Simulation summary

| Formula | Case | Functional | Remark | Result |
|---|---|---|---|---|
| bare Al(111) | ordered monolayer of the amine C6H7N (R-NH2 → RNH2*, R = phenyl), 4.15 molecules per nm², 2 per cell | r2SCAN+rVV10 on rev-vdW-DF2 geometries | not checked against measurements | work function of the uncoated surface 4.15 eV |
| shorted FeCAP made of (001)-oriented Pca21 Hf₀.₅Zr₀.₅O₂ and W(110) electrodes | 8 cation planes thick, ordered alloy, bcc W strained to fit the film, abrupt single-domain model, polarization counted from cubic fluorite, with Mo in place of the metal of the electrode's first plane at its top interface, polarized toward the top interface, planes counted from the interface that the polarization points away from | r2SCAN+rVV10 | not checked against measurements | density of states at the Fermi level in cation plane 7 0.010 per eV per cation; density of states at the Fermi level in cation plane 8 0.19 per eV per cation |
| Si-O bond-breaking reaction of the SiON model cluster Si(OH)₃-OSi(NH₂)₃ by acid hydrolysis with H₃O⁺ as the aqueous etchant | extra explicit waters: 3, etchant: 1 M, mechanism: associative | ωB97M-V/SMD//B3LYP-D4 | this method missed its lab check; the change with temperature is unreliable | Gibbs energy barrier at 80 °C (largest rise from the reactants or any minimum reached first) 91.8 kJ/mol; log10 of the Eyring rate per bond in s⁻¹ (80 °C, 1 mol/L of etchant) -0.7; Gibbs energy barrier at 160 °C (largest rise from the reactants or any minimum reached first) 96.1 kJ/mol; log10 of the Eyring rate per bond in s⁻¹ (160 °C, 1 mol/L of etchant) 1.4 |
| SiI₃OCH(CH₃)₂* → CH₃CH(CH₃)O* + SiI₃* on Si/Ti-terminated Ti₅Si₃(0001) | - | harmonic transition-state theory on r2SCAN+rVV10//rev-vdW-DF2 | the same calculation in rev-vdW-DF2 missed its lab check on barriers; run without spin, with rev-vdW-DF2's change with spin added; the program warned about an electronic state; an adsorbate has partly split; it probably has a faster way to split; further bonds break past the saddle | log10 of the forward rate constant in s⁻¹ (200 °C) 6.1; log10 of the forward rate constant in s⁻¹ (300 °C) 7.3; log10 of the forward rate constant in s⁻¹ (400 °C) 8.2 |